DFT results

monoclinic hafnium oxide in P2₁/c, monoclinic, (101) face, baddeleyite structure (a < b < c, monoclinic angle β = 100°), 16.8 Å slab relaxed in 1×1, cleavage plane between layers 1.10 Å apart, O termination on both surfaces, Hf atom at depth 0.68 Å from the outermost atom by r2SCAN → outward displacement from the bulk site -0.20 Å, lateral displacement from the bulk site 0.07 Å, Bader charge 2.57 e, shortest Hf-O distance 1.956 Å
ZnTe in F-43m, P on Te's site next to interstitial H, charge 0, C3v symmetry, local vibrational mode: the 3rd highest of 7 found about its light atoms, 2-fold degenerate by HSE06 at r2SCAN's lattice (remark: the defect has a further local mode, which wasn't calculated) → harmonic wavenumber (64-site cell, one k-point) 323 cm-1
migration of P atoms along the symmetric Σ7 [-111] tilt grain boundary on the (321) plane in fcc Rh by r2SCAN (remark: this method missed its lab check) → activation energy including any defect formation (along [-111]) 1.74 eV, activation energy including any defect formation (along [1-45]) 2.02 eV, activation energy in the easiest direction minus the bulk's -0.33 eV, activation energy in the easiest direction minus the bulk's, plus the segregation energy -2.02 eV
pristine Ir(111), ordered monolayer of the carboxylic acid C12H22O2 (R-COOH → RCOO* + ½ H2, R = undec-10-enyl), molecules packed at 3.93 per nm², 1 to a cell by rev-vdW-DF2 (remark: not checked against measurements; a thicker slab probably binds a little more strongly) → reaction energy per molecule (from the uncoated surface and the gas, negative if favourable) -1.57 eV, reaction energy per area (from the uncoated surface and the gas, negative if favourable) -6.2 eV/nm²
reactant complex of the gas-phase abstraction Ru(cod)(CO)3 + H → Ru(cyclo[CH2CH2CHCHCH2CHCHCH])(CO)3 + H2, doublet; cod: 1,5-cyclooctadiene by PBE0-D3(BJ)//ωB97X-D3(BJ) (remark: not checked against measurements) → enthalpy at 298 K relative to the separated reactants -102.8 kJ/mol
loss of the acetylacetonate ligand from Al(acac)(CH₃)* giving Al(CH₃)* + acac* on Al-terminated Ni₂Al₃(10-11), acac: acetylacetonate by optB88-vdW//rev-vdW-DF2 (remark: this method puts whole depositions too far uphill) → reaction energy (each species adsorbed separately) 0.29 eV
cubic aluminum phosphide, Ru on the Al site, charge state +1 by r2SCAN → displacement of Ru from the lattice site 0.01 Å
aluminum nitride, complex of Ca on the Al site and B on the Al site, charge +1, spin 1, about C1 symmetry, nucleus: Al with 4 N at 1.87 to 1.90 Å, 4.31 Å from the atom with the most spin by HSE06 (remark: the isotropic part lacks core polarization) → isotropic ²⁷Al hyperfine coupling a -14.5 MHz, axial ²⁷Al hyperfine coupling b (A∥ = a + 2b) 0.52 MHz